DFT results

orthorhombic Rh2 Si1 in Pnma, orthorhombic, Co<sub>2</sub>Si-type cell with c > a > b, [010] shear loading on (101), otherwise stress-free
functional: DFT-r2SCAN
interatomic distance of the most elongated Rh-Si neighbor pair at 0% applied shear strain: 2.480 Å
interatomic distance of the most elongated Rh-Si neighbor pair at 1.4% applied shear strain: 2.499 Å
interatomic distance of the most elongated Rh-Si neighbor pair at 3.5% applied shear strain: 2.532 Å
interatomic distance of the most elongated Rh-Si neighbor pair at 7% applied shear strain: 2.602 Å
interatomic distance of the most elongated Rh-Si neighbor pair at 10.5% applied shear strain: 2.709 Å
interatomic distance of the most elongated Rh-Si neighbor pair at 12.2% applied shear strain: 2.799 Å